Calculated properties

We ran transition-state theory on r²SCAN+rVV10 on the reaction C4H9S* + H* → BuSH at a full inhibitor layer of butanethiol (bound by BuSH + OH* → C4H9S* + H2O; 3.0 per nm²) on m-ZrO₂(1̄11) hydroxylated with 4.5 bridging OH nm⁻² (1.33 nm² cell) (remark: this method missed its lab check on layers' densities and losses) and found that its Arrhenius activation energy Ea,f of the forward step, T = 250 °C is 0.82 eV, its log10 of the forward pre-exponential factor (in s⁻¹) at 250 °C is 13.2, its lg(k_forward/s⁻¹) at 250 °C is 5.3, its common logarithm of the rate coefficient for the reverse process (per second) at 250 °C is 12.7, its activation energy from the local Arrhenius slope for gaseous product desorption at 250 °C is 0.99 eV and its log10 A (s⁻¹) for desorption of the gaseous product at 250 °C is 17.8.

We ran DFT-PBEsol on an O interstitial at the Σ9 (221)/[11̄0] symmetric tilt GB in CsCl-type RuAl (one solute atom per 0.80 nm²) (remark: not checked against measurements) and found that its change in ideal work of separation per segregant atom, Rice-Wang thermodynamic model, segregant remaining at its as-fractured site (negative if embrittling) is -0.70 eV.

We ran HSE06-D3(BJ) on r²SCAN+rVV10 geometries on antiparallel (AP) bilayer HfSe₂ at 50% of the sliding displacement from AbC/AcB to AbC/BaC (under a vertical pressure of 2 GPa, sites lettered from the bottom, anions in capitals) (remark: not checked against measurements; sensitive to the layer spacing, which this method didn't relax) and found that its H − H(AbC AcB) is 34.12 meV per unit cell.

When an O atom (bonded to 1 In, 1 Ga and 1 Zn; 2.86 Å from the defect) at interstitial H (charge +1; as a hydroxyl; nearest metals Zn at 2.3 Å, Zn at 2.5 Å, Ga at 2.5 Å, In at 2.9 Å and Ga at 3.0 Å) in amorphous oxide with a metal composition of In:Ga:Zn = 1:1:2 is calculated with DFT (r2SCAN) (remark: not checked against measurements; a learned potential made the glass; without the cell's charged background, about 0.2 eV higher per unit of positive charge; with the core hole its sign may differ), the ΔEB(O 1s, initial state) with respect to the pristine-film O average is -0.30 eV and the defect-induced initial-state shift in the O 1s binding energy of the same atom is -0.11 eV.

When one CH4 molecule in vitreous Si₄O₅N₂ (at one cell's bottleneck, in a ring of 6 Si, 3 N and 3 O atoms, centred 1.97 Å from the nearest atom of the undisturbed glass, closest contact H to O 1.89 Å) is calculated with r²SCAN+rVV10 (remark: a learned potential made the glass), the jump length across the barrier is 5.7 Å, the max. net displacement of a matrix atom in the diffusion jump is 0.5 Å, the single-hop migration barrier from the shallower site (coarser settings) is 1.06 eV and the energy barrier for that single jump from its lower-energy side at coarser settings is 2.02 eV.

When Al(Me-amd)Cl₂ on CoAl(110) terminated by both Al and Co (Me-amd: N,N'-dimethylacetamidinate) is calculated with detailed balance with unit sticking on optB88-vdW//rev-vdW-DF2 (remark: the same calculation in rev-vdW-DF2 missed its lab check on binding energies), the base-10 logarithm of the desorption rate constant in s⁻¹ at 200 °C is -0.3, the base-10 logarithm of the desorption rate constant in s⁻¹ at 300 °C is 3.3 and the base-10 logarithm of the desorption rate constant in s⁻¹ at 400 °C is 5.9.

When an O atom (bonded to 2 In and 1 Ga at 1.89 to 2.10 Å) in amorphous-phase InGaZnO₄ (defect-free, quenched sample 3) is calculated with LAK on r²SCAN geometries (remark: such values missed their lab check; a learned potential made the glass), the ¹⁷O QCC (C_Q) is 5.32 MHz.

We ran ωB97M-V//PBE0-D3(BJ) on the gas-phase reaction W(OtBu)6 + H2O → W(OH)(OtBu)5 + tBuOH (remark: not checked against measurements) and found that its ΔrH(298 K) is 2.5 kJ mol⁻¹, its ΔG (298 K, 1 bar) is -12 kJ mol⁻¹, its ΔG (500 K, 1 bar) is -23 kJ mol⁻¹ and its ΔG (700 K, 1 bar) is -33 kJ mol⁻¹.